Calculated properties

* InAu2Sb (P21/m), P21/m atomic arrangement with 40% mixed pairs: DFT-PBEsol (remark: doubtful) density of states within about 0.4 eV of the Fermi level 0.380 states/eV per atom, energy relative to the Pm order 8.205 meV/atom
* Ti2WSi3C6 (P3m1): hybrid DFT (HSE06) density of states within about 0.4 eV of the Fermi level 0.154 states/eV per atom
* NbGeC2 (P3m1): TPSS density of states within about 0.4 eV of the Fermi level 0.321 states/eV per atom
* Zr4Ti4Ag3Hg (I4mm): SOGGA density of states within about 0.4 eV of the Fermi level 0.898 states/eV per atom
* orthorhombic dinickel silicide, [010] axis strained uniaxially by +1%: DFT-PBEsol density of states within about 0.4 eV of the Fermi level 0.422 states/eV per atom, energy relative to the unstrained cell 0.829 meV/atom, uniaxial stress, positive in tension 2.456 GPa
* Hf3TaAl2C2 (P-3m1), P-3m1 atomic arrangement with 0% mixed pairs: v2-sregTM density of states within about 0.4 eV of the Fermi level 0.323 states/eV per atom
* LiNi2 (Pnma), on the lattice of MgNi2: DFT (r2SCAN) density of states within about 0.4 eV of the Fermi level 0.951 states/eV per atom, spin polarisation near the Fermi level -70.74 %, shear modulus (Hill average) 23.33 GPa, Young's modulus (Hill average) 61.04 GPa, largest spin moment on one atom 0.656 μB, Poisson's ratio (Hill average) 0.308
* AuCu2GeTe4 (Fmm2): hybrid DFT (HSE06) density of states within about 0.4 eV of the Fermi level 0.363 states/eV per atom
* FeBi2 (I4/mcm), up-down-up-down spin configuration: rev-vdW-DF2 density of states within about 0.4 eV of the Fermi level 1.182 states/eV per atom, largest spin moment on one atom 2.234 μB
* PuIn2 (Cmmm), +1.5% (100) biaxial strain: hybrid DFT (HSE06) (remark: not the ground state) density of states within about 0.4 eV of the Fermi level 0.419 states/eV per atom
* ordered In2.5Ga0.5Se4 (I-4): OFR2 density of states within about 0.4 eV of the Fermi level 0.268 states/eV per atom
* Ir3CuZn4 (Cmcm): DFT-PBEsol density of states within about 0.4 eV of the Fermi level 0.442 states/eV per atom
* SrCaIr2O6 (C2/m): hybrid DFT (HSE06) density of states within about 0.4 eV of the Fermi level 0.109 states/eV per atom, spin polarisation near the Fermi level -93.84 %, largest spin moment on one atom 0.565 μB
* Nb3Ti4Ge4 (Immm), on the lattice of Nb3Co4Ge4: DFT (r2SCAN) density of states within about 0.4 eV of the Fermi level 0.552 states/eV per atom
* Zr2Ti3Ge4 (P21/c), at a pressure of 8 GPa: LAK density of states within about 0.4 eV of the Fermi level 0.538 states/eV per atom
* Zr3Pd2Ni2Bi2P2 (Pm): TASK density of states within about 0.4 eV of the Fermi level 0.342 states/eV per atom